## clean TiN(100) surface, reaction [C6H9]* + RuO4 → [C6H9]O2RuO2* at a full inhibitor layer of 1-hexyne (bound by BuCCH → C6H9* + ½ H2; 5.6 per nm²), less one molecule per cell,, lateral cell area 1.78 nm², under 10 Pa of gas
transition-state theory on r2SCAN+rVV10 results
remark: not checked against measurements; an unconfirmed saddle; its electronic state is in doubt; other bonds change too; the adsorbed precursor is ionized, so this holds only at about one per cell; with estimated vibrations
log10 of the net rate per site in s⁻¹ at 150 °C, ignoring competing reactions: 4.3
log10 of the net rate per site in s⁻¹ at 250 °C, ignoring competing reactions: 4.3
log10 of the net rate per site in s⁻¹ at 350 °C, ignoring competing reactions: 4.2

## Ru(chd)(CO)₃-dosed a-Al₂O₃, 7.2 OH/nm², i.e. Ru(chd)(CO)₃ → Ru(chd)(CO)₂* + CO, H2 adsorbed, lateral cell area 1.11 nm², under 10 Pa of gas
transition-state theory on optB88-vdW//r2SCAN+rVV10 results
remark: not checked against measurements; one patch of a glass that a learned potential made; the slab has a lower form
log10 θeq of the intact molecule at 250 °C, neglecting reactions: -7.7

## clean Cu(111) surface, reaction C2H5S* → C2H5* + S* at a full inhibitor layer of ethanethiol (bound by EtSH → C2H5S* + ½ H2; 6.1 per nm²), 1.48 nm² supercell
transition-state theory on rev-vdW-DF2//r2SCAN+rVV10 results
remark: r2SCAN+rVV10 missed its lab check on layers' densities and losses; a higher saddle may lie on the way; a lower path may exist; a surface atom is also pulled from its site; the product can fall back, so it assumes a further step that takes 1 s; the products may lie far above their lowest places; with estimated vibrations
log10 of the net rate per site in s⁻¹ at 150 °C, ignoring competing reactions: -6.1
log10 of the net rate per site in s⁻¹ at 250 °C, ignoring competing reactions: -5.0
log10 of the net rate per site in s⁻¹ at 350 °C, ignoring competing reactions: -4.2
log10 of the net rate per site in s⁻¹ at 450 °C, ignoring competing reactions: -3.6

## Si(100)-(2×1) with H-Si-Si-H surface dimers (one H per dimer atom), reaction Si-H* + MoOCl4 → Si-Cl* + MoHOCl3, lateral cell area 1.18 nm², under 10 Pa of gas
transition-state theory on HSE06-D3(BJ)//r2SCAN+rVV10 results
remark: r2SCAN+rVV10 missed its lab check on sticking probabilities; an electron probably moves on adsorption; its electronic state is in doubt
Arrhenius activation energy for reaction from the adsorbed state (250 °C): 0.72 eV
log10[k(250 °C)/s⁻¹] for the adsorbed precursor state reacting: 5.3

## amorphous HfO₂ surface with an OH density of 6.7 nm⁻², reaction O-[C3H9Si]* + ZnEt2 → O-ZnEt* + [C3H9Si]Et (ZnEt2 = diethylzinc) at a full inhibitor layer of (dimethylamino)trimethylsilane (bound by SiMe3(NMe2) + H* → SiC3H9* + C2H7N; 2.5 per nm²), lateral cell area 1.19 nm², under 10 Pa of gas
transition-state theory on ωB97M-V//r2SCAN+rVV10 results
remark: not checked against measurements; one patch of a glass that a learned potential made; with estimated vibrations
log10[k(250 °C)/s⁻¹] for the adsorbed precursor state reacting: -9.1

## clean W(110) surface, reaction Hf(OiPr)4 → C12H27HfO4* + H* (by C-H scission; Hf(OiPr)4 = tetraisopropoxohafnium) at a full inhibitor layer of butanethiol (bound by BuSH → C4H9S* + ½ H2; 6.1 per nm²), less one molecule per cell,, lateral cell area 1.48 nm², under 10 Pa of gas
transition-state theory on r2SCAN+rVV10 results
remark: not checked against measurements; assumes that the H is carried off; the reference layer relaxed to a lower form; with estimated vibrations
log10 of the net rate per site in s⁻¹ at 150 °C, ignoring competing reactions: -12.3
log10 of the net rate per site in s⁻¹ at 250 °C, ignoring competing reactions: -11.2
log10 of the net rate per site in s⁻¹ at 350 °C, ignoring competing reactions: -10.4

## amorphous SiO₂ surface with an OH density of 4.1 nm⁻², Mo(CO)6 adsorbed on a full inhibitor layer of (dimethylamino)dimethyl(octyl)silane (bound by SiMe2(nOct)(NMe2) + H* → SiC10H23* + C2H7N; 2.8 per nm²), 1.45 nm² supercell
transition-state theory on HSE06-D3(BJ)//r2SCAN+rVV10 results
remark: not checked against measurements; one patch of a glass that a learned potential made; the slab has a lower form; with estimated vibrations
Arrhenius E_des for intact molecular desorption at 250 °C: 0.68 eV
log10 of the first-order rate constant for molecular desorption in s⁻¹ at 150 °C: 8.3
log10 of the first-order rate constant for molecular desorption in s⁻¹ at 250 °C: 9.9
log10 of the first-order rate constant for molecular desorption in s⁻¹ at 350 °C: 10.9

## clean Ru(0001) surface, bis(ethylcyclopentadienyl)ruthenium adsorbed on a full inhibitor layer of benzenethiol (bound by PhSH → C6H5S* + ½ H2; 1.9 per nm²), 1.57 nm² supercell
r2SCAN+rVV10 results
remark: not checked against measurements
adsorption energy for molecular (undissociated) adsorption, negative if favorable: -0.81 eV

## distorted cubic TaN(100), bare, inhibitor layer of (dimethylamino)trimethylsilane (bound by SiMe3(NMe2) → SiC5H14N* + ½ H2), 1.54 nm² supercell
r2SCAN+rVV10 results
remark: this method missed its lab check on layers' densities and losses; its electronic state is in doubt
incremental reaction energy per molecule from 0 to 0.6 molecules per nm²: -2.03 eV

## bare Mo(110), reaction MoF6 → MoF6* (between the inhibitors) at a full inhibitor layer of trimethoxy(propyl)silane (bound by Si(nPr)(OMe)3 → SiC5H13O2* + CH2O* + ½ H2; 2.0 per nm²), 1.54 nm² cell, gas at 10 Pa
transition-state theory on optB88-vdW//r2SCAN+rVV10 results
remark: not checked against measurements; from a constrained structure, not a true saddle; the top may be a constrained point on the way into the layer; with estimated vibrations
log10 of the reaction probability per surface collision at 400 °C: 0.0